Calculated properties

* solid Pd(C12H28NP2Te2)2 (C12H28NP2Te2 has SMILES CC(C)P(=[Te])(N=P([Te-])(C(C)C)C(C)C)C(C)C), molecular crystal, space group P-1, 1 formula unit per primitive cell: rev-vdW-DF2 (remark: this method missed its lab check on differences between like compounds; probably too high, as the crystal has no thermal expansion or disorder; a very soft mode may overstate the entropy and pressure) entropy of sublimation at 298 K and 1 bar 291 J/(mol K)